According to GGA-PBE, a substitutional selenium impurity at the phosphorus site in CsMn2P2 (space group I4/mmm) (sublattice concentration 1/10) has a cell length a of 3.811 Å, a cell length c of 14.87 Å, a mean dopant–neighbour distance over the 4 closest atoms of 2.400 Å and a volume change per atom of 0.232 %. According to GGA-PBE, a neutral vacancy on the phosphorus sublattice (next to 4 Ga) in Ga3AlP4 (space group Amm2) (32 atoms per supercell, pure elements as reference) has an E_form of 3.40 eV. At the mBJ level, Ge substituting for N (site 1 of 2) in β-Si3N4 (space group P63/m) (1 in 16) shows a calculated widest DOS gap near the Fermi level EF of 2.865 eV and a calculated highest occupied to lowest unoccupied eigenvalue gap of 0.101 eV. In experiments on undoped Si3N4 (amorphous), the band gap is 5.0 eV (stoichiometric). At the GGA-PBEsol level, CdHgSTe (space group P3m1) (remark: doubtful) shows a c44 of 11.40 GPa, a ν_VRH of 0.378, a polycrystalline longitudinal elastic wave velocity vl of 3.139 km s⁻¹, a shear sound speed (polycrystalline) of 1.388 km s⁻¹ and a Debye temperature ΘD from the average sound velocity of 151.1 K.